Calculated properties

At the r²SCAN+U level, orthorhombic tungsten dioxide (Pnma) shows a net spin moment of 0.00 Bohr magnetons per atom.
According to r²SCAN, the (210) surface of antiperovskite Ca3SnO (Pm-3m) has a surface energy per unit area of 1.09 J/m².
According to r²SCAN+U, MgNiO7P2 (P1) has an e_33,max of 0.82 C m⁻², a d_33,max of 8.1 pC/N, a maximum shear piezoelectric coefficient of 18.3 pC/N, a hydrostatic piezoelectric strain constant of 2.0 pC/N and a max. clamped-film piezoelectric constant e31,f of 1.27 C m⁻².
At the r²SCAN+rVV10 level, the cadmium zinc antimonide CdZnSb2 (Pca21) shows a net spin moment of 0.00 Bohr magnetons per atom.
According to HSE06 with spin-orbit coupling, rock-salt tin selenide has a HSE06 direct–fundamental gap difference including SOC of 0.00 eV and a HSE06 band gap reduction due to spin-orbit coupling of -0.20 eV.
At the derived from AMSET without the carriers' screening of phonons (r²SCAN's bands fitted to HSE06's, with spin-orbit coupling), and from the phonons' Boltzmann equation (r²SCAN+rVV10) level, the silver indium telluride AgIn5Te8 (P-42m) shows a p-type zT_max at 600 K with κ_lat extrapolated from 300 K of 0.41.
At the r²SCAN level, the holmium cobalt boride HoCo2B2 (I4/mmm) shows a ΔH_f of -0.55 eV per atom.
At the r²SCAN+rVV10 level, MgIn4P4Te (Imm2) shows a bulk modulus of 62 GPa.
At the r²SCAN level, SrPb3O (P4/nmm) shows a mean atomic volume of 26.2 A^3/atom.
At the r²SCAN+rVV10 level, the (11-23) face of Br3Cl3LiNaSn2 (R3) shows a surface energy per unit area of 0.23 J/m².
According to r²SCAN+rVV10, the scandium zirconium nitride Sc3Zr2N5 (I4/mmm) has a reflectance difference between polarizations at 633 nm of 20 points.
According to r²SCAN, N-melilite (N4O3Si3Y2) has a ΔH_f of -2.34 eV per atom.
At the r²SCAN level, the scandium tungsten carbide ScW2C3 (Immm) shows a ΔH_f of -0.24 eV per atom.
According to PBEsol, the (210) face of fluorite-type copper dialuminide (Fm-3m) has a surface energy per unit area of 1.59 J/m².
According to r²SCAN+rVV10, the cesium yttrium hafnium telluride CsYHf2Te6 (Cmc21) has a net spin moment of 0.00 Bohr magnetons per atom.
At the r²SCANh level, BaNbO2N (P31) shows a mean atomic volume of 14.1 A^3/atom.